First-principles data

When a t-ZrO2 (100) slab in vacuum (P42/nmc, 8 cation layers) (orientation given for a 3.6 × 3.6 × 5.2 Å bulk cell, each surface carrying 1 adsorbed H2O per 37 Å²) is calculated with r²SCAN+rVV10 (remark: not checked against measurements; it may have no barrier to the lower form; sensitive to the arrangement of H; only metastable; the k-mesh can miss a band edge), the electron affinity E_vac − EC (bulk EC, avg. of both faces) is 2.17 eV. When an isolated slab with 6 metal-atom layers built from bulk antipolar Pbca HfO2 in the (100) orientation (planes indexed in a 10.0 Å × 5.2 Å × 5.0 Å cell, 3 O → 2 N exchanges at a coverage of 1 per 26 Å² cell on each face) is calculated with HSE06 on r²SCAN+rVV10 geometries (remark: not checked against measurements; the k-mesh can miss a band edge), the electron affinity E_vac − EC (bulk EC, avg. of both faces) is 2.32 eV. We ran r²SCAN+rVV10 on an m-Hf0.5Zr0.5O2 (001) slab in vacuum (P21/c, 2 cation layers) (Hf and Zr alternating from plane to plane, clean and uncapped) (remark: not checked against measurements; it may have no barrier to the lower form; only metastable; the k-mesh can miss a band edge) and found that its EA (bulk band edge, higher-vacuum-level surface) is 3.05 eV and its electron affinity from the bulk CBM at the surface with the lower vacuum level is 2.96 eV.